Within vdW-DF-cx, HfTiCN (P3m1) is found to have a density of states within about 0.4 eV of the Fermi level of 0.377 states/eV per atom.
Within PBE+D3(BJ), Ta₂W₂Se₇S (Cm) (m/n superlattice, m = 1, n = 1) is found to have a volume of 20.3 Å³/atom.
Within PBE0@PBE, a 2D sheet of GaTe (bilayer, one layer rotated by 180°, Te at the hollow site) is found to have an electron affinity of 3.40 eV.
Within PBE, HfZrN₂ (P-6m2) is found to have a volume of 11.9 Å³/atom.
MnCo₃ (Pmm2) was studied in PET-OMat-S (machine-learned potential), where its energy of formation equals 0.04 eV/atom.
Within MACE-MPA-0+D3(BJ) (machine-learned potential), In₃GaTe₂S₂ (P3m1) is found to have an elastic constant C44 of 6.00 GPa, a highest zone-centre vibration of the computed cell of 261.8 cm⁻¹ and a Poisson's ratio (Hill average) of 0.311.
Within MACE-MPA-0 (machine-learned potential), Mg2CdAsP (Pmm2) (1 + 1 superlattice) is found to have a volume of 21.0 Å³/atom.
Within PBEsol+D3, a 2D sheet of BiInSeTe₂ (bilayer, parallel stacking, Te over Se) (remark: doubtful) is found to have an ionization energy of 5.47 eV.
hexagonal LaBr3 (P63/m) was studied in PBEsol, where its energy of formation equals -2.21 eV/atom. In experiments on it, the formation enthalpy is -907.09 kJ/mol (298 K).
Within GW (G₀W₀@PBE), SnGeTeSe (Pm) is found to have a calculated band gap of 0.52 eV.
Within PBE+rVV10L+U, a sheet of MnBi2Te4 (two layers, parallel, Te over Bi) is found to have an electron affinity of 4.11 eV.
A 2D sheet of WS₂ (2L, θ = 180°, S atop S) was studied in HSE06, where its electron affinity equals 3.94 eV.
Within MS2, a 2D sheet of MoS₂ (180°-twisted bilayer, S-on-Mo stacking) is found to have an ionization energy of 5.63 eV.
Within PBE+D3(BJ), a 2D sheet of Bi₂Te₃ (2L, θ = 180°, Te atop Te) is found to have a lattice constant a of 4.338 Å, a mean distance to the nearest neighbour of 3.089 Å, a height between the outermost atoms of 18.90 Å and a spacing of the two layers' centres of 11.33 Å.
Ni2Pd2SiGe3 (Pm) (1 + 1 superlattice) was studied in PET-OMat-S (machine-learned potential), where its bulk modulus equals 130 GPa.
GaBP₂O₈ (P-4) (m/n superlattice, m = 2, n = 2) was studied in SevenNet-0+D3(BJ) (machine-learned potential), where its volume equals 12.3 Å³/atom.
In₄AlGaN₆ (Pm) (m/n superlattice, m = 1, n = 1) was studied in rSCAN, where its calculated band gap equals 0.50 eV.
Within EAM (force field), FeCoPd (P3m1) is found to have an elastic constant C44 of 47.03 GPa and a highest zone-centre vibration of the computed cell of 260.3 cm⁻¹.
A 2D sheet of GeGaSbTe₄ (180°-twisted bilayer, Te-on-Ga stacking) was studied in LDA (remark: doubtful), where its work function equals 5.10 eV.
Within LDA, FeCoNi2B4 (Pmm2) (1 + 1 superlattice) is found to have an energy of formation of -0.42 eV/atom.
A 2D sheet of PtSSe (180°-twisted bilayer, Se-on-Pt stacking) was studied in PBE+D3(BJ), where its lattice constant a equals 3.630 Å, its mean distance to the nearest neighbour equals 2.444 Å, its height between the outermost atoms equals 7.795 Å and its spacing of the two layers' centres equals 5.235 Å.
Al2AsSb (R3m) was studied in PET-OMat-S (machine-learned potential), where its energy of formation equals -0.28 eV/atom.
Within LAK, LiAlPBr (P6₃mc) is found to have a density of states within about 0.4 eV of the Fermi level of 0.222 states/eV per atom.
Within PBEsol, In3AlAs2P2 (Cm) (2 + 2 superlattice) is found to have a mean distance from As to its 4 nearest neighbours of 2.595 Å and a mean distance from P to its 4 nearest neighbours of 2.498 Å.
Within PBE, MnFeCo2Pt2Ni2 (Pmmm) (1 + 1 superlattice) is found to have a net moment of 1.45 μB/atom.
PtCd2Zn (Pmm2) was studied in PBEsol (remark: doubtful: it includes the strain energy of another functional's geometry), where its energy of formation equals -0.17 eV/atom.
Within PBEsol, PtAg₂Au₂ (P2/c) (m/n superlattice, m = 2, n = 2) is found to have a calculated band gap of 0.00 eV.
Within MACE-MPA-0 (machine-learned potential), MgCdZn₂S₄ (P3m1) (m/n superlattice, m = 1, n = 1) is found to have a bulk modulus of 60 GPa.
MoB₄ (Immm) was studied in PBE, where its density of states within about 0.4 eV of the Fermi level equals 0.103 states/eV per atom.
A 2D sheet of GaCBr was studied in PBE+D3(BJ)+SOC, where its work function equals 5.50 eV.
Within PBE+D3(BJ), a sheet of WSSe (two layers, parallel, S over Se) is found to have a binding energy of the two layers of 0.370 J/m².
Within PBE, Pb₂Sn₂S₂TeSe (Pm) (m/n superlattice, m = 1, n = 1) is found to have a volume of 29.1 Å³/atom.